DFT results

- cubic PtCdPb in F-43m: linear response in r2SCAN electron-phonon coupling constant λ (r2SCAN) 0.36
- orthorhombic Zr2Nb2MoAl in Ama2: linear response in r2SCAN electron-phonon coupling constant λ (r2SCAN) 1.03
- hexagonal LaMg2 in P6_3/mmc: linear response in r2SCAN electron-phonon coupling constant λ (r2SCAN) 0.83
- tetragonal ZrTi2Tc2 in I4/mmm: linear response in r2SCAN electron-phonon coupling constant λ (r2SCAN) 0.54
- RbPtTl in P4/nmm: linear response in r2SCAN electron-phonon coupling constant λ (r2SCAN) 0.22
- orthorhombic Pt4PbSb3 in Imm2: linear response in r2SCAN electron-phonon coupling constant λ (r2SCAN) 0.60
- rhombohedral Sr2Rh3Pd in R-3m: linear response in r2SCAN electron-phonon coupling constant λ (r2SCAN) 0.52
- tetragonal LaPt3Si in P4mm: linear response in r2SCAN electron-phonon coupling constant λ (r2SCAN) 0.57